First-principles data

## Fe2PbTi2 (space group P4/mbm, No. 127)
GGA-PBE results
cell volume per atom: 16.0 Å³ per atom

## ZrO2 (space group P42/nmc)
LDA results
remark: doubtful
hole effective mass mh* harmonically averaged over directions: 1.589 m_e